Simulation summary

Formula; Symmetry; System; Functional; Remark; Result
orthorhombic ordered Sc0.2In0.6Al0.2N; Imm2; -; mTASK; -; directionally averaged hole effective mass (harmonic mean) 0.713 m_e
alpha-cristobalite silica; -; sheared by +4.5% between the [001] and [100] axes; TPSS; doubtful: the cell may not be fully relaxed; directionally averaged hole effective mass (harmonic mean) 1.827 m_e
orthorhombic CI4 (carbon tetraiodide); Cmc2_1; -; rev-vdW-DF2; -; directionally averaged hole effective mass (harmonic mean) 0.992 m_e
rhombohedral ordered In0.2Al0.8As0.8Sb0.2; R3m; ε_biax = +1% in the (0001) plane; r²SCAN; -; "directionally averaged hole effective mass (harmonic mean) 0.258 m_e; E_strained − E_unstrained 2.246 meV atom⁻¹; average in-plane stress (tensile positive) 1.420 GPa"
monoclinic Ge6S3Se2Te; Cm; -; r²SCAN; doubtful: the gap is so narrow that the bands may be inverted; directionally averaged hole effective mass (harmonic mean) 0.059 m_e
monoclinic ordered Ta0.5Nb0.5I3Br; C2; +0.75% [010] uniaxial strain; r²SCAN+D3(BJ); doubtful; directionally averaged hole effective mass (harmonic mean) 0.796 m_e
monoclinic ordered Al0.5Ga0.5NbO4; Cm; +0.5% [001] uniaxial strain; PBEsol; doubtful; directionally averaged hole effective mass (harmonic mean) 2.680 m_e
orthorhombic PbCd2STe2; Imm2; -; PBEsol; -; directionally averaged hole effective mass (harmonic mean) 0.687 m_e
orthorhombic YAuOS; Cmme; -; PBEsol; doubtful; directionally averaged hole effective mass (harmonic mean) 0.287 m_e
triclinic Se2S; P1; ε_biax = -3.6% in the (001) plane; TASK; -; directionally averaged hole effective mass (harmonic mean) 1.424 m_e
rhombohedral CsRb2Ag3As2; R-3m; ε_biax = -1.5% in the (0001) plane; r²SCAN; -; "directionally averaged hole effective mass (harmonic mean) 0.632 m_e; E_strained − E_unstrained 1.704 meV atom⁻¹; average in-plane stress (tensile positive) -0.578 GPa"
monoclinic ordered Sn0.2Ge0.8Te; Cm; -1% [100] uniaxial strain; mBJ; doubtful: the gap is so narrow that the bands may be inverted; directionally averaged hole effective mass (harmonic mean) 0.053 m_e
cubic perovskite barium metasilicate; Pm-3m; -; LDA; -; directionally averaged hole effective mass (harmonic mean) 0.844 m_e
WCl6; R-3; at 3 GPa; HLE17; -; directionally averaged hole effective mass (harmonic mean) 1.161 m_e
monoclinic ordered GaTe0.25Se0.75; Cm; -; TASK; -; directionally averaged hole effective mass (harmonic mean) 0.393 m_e
Na2BeGeSb2; P3m1; -; AK13; -; "directionally averaged hole effective mass (harmonic mean) 0.980 m_e; median optical transition energy 4.002 eV"